{"formula": "InGaZnO₄ with an amorphous structure", "case": "In atom (with a share of the trapped electrons; neighbours O at 2.14, 2.18 and 2.33 Å; nearest metal Zn at 2.70 Å; 1.86 Å from the defect) at an O vacancy holding one H (charge -1; as H on metal; the missing O was bonded to 1 In, 1 Ga and 1 Zn; nearest metals Zn at 1.7 Å, In at 1.9 Å, Ga at 2.3 Å, Ga at 2.6 Å and Ga at 3.1 Å)", "xc": "r2SCAN meta-GGA", "remark": "a learned potential made the glass; it may ionize in a larger cell; metals trap two of the electrons, and in HSE06 such forms are almost never as stable as charge +1", "increase in s-electron count within the atomic sphere relative to the same atom without the defect": 0.20}